Simulation summary

Al2Pd5U (I4/mmm, #139) was studied in PBEsol, where its net magnetic moment μ equals 0.27 μ_B/atom. OsMnBaO6 (P312, #149) was studied in HSEsol, where its net magnetic moment μ equals 0.33 μ_B/atom. Cs2RbCuF6 (Fm-3m) was studied in vdW-DF-cx, where its net magnetic moment μ equals 0.20 μ_B/atom. Within HSE06, NpRh2Si2 (I4/mmm) is found to have a net magnetic moment μ of 0.87 μ_B/atom. Within r2SCAN, MnEu2H6 (P-3m1, #164) (on the lattice of Eu2MgH6) is found to have a net magnetic moment μ of 2.07 μ_B/atom. Within r2SCAN, Tl2MnF6 (P-3m1) is found to have a net magnetic moment μ of 0.33 μ_B/atom. Within PBEsol, L12 Co3Ti (Pm-3m, #221) (+1.5% uniaxial strain along [111], other dimensions held) (remark: doubtful) is found to have a net magnetic moment μ of 0.66 μ_B/atom. CdZn5Fe (Ama2, #40) was studied in r2SCAN, where its net magnetic moment μ equals 0.27 μ_B/atom. Within PBEsol, LaMnP2 (R-3m) is found to have a net magnetic moment μ of 0.49 μ_B/atom. Within SOGGA, BaCuMnS3 (P21/m) is found to have a net magnetic moment μ of 0.66 μ_B/atom. TiNi (P31m, #157) (+2% uniaxial strain along [0001], other dimensions held) was studied in PBEsol, where its net magnetic moment μ equals 0.00 μ_B/atom. Within r2SCAN, CuCoTi4 (P4/mmm, #123) (+1% biaxial strain in the (110) plane, other dimensions held) is found to have a net magnetic moment μ of 0.12 μ_B/atom.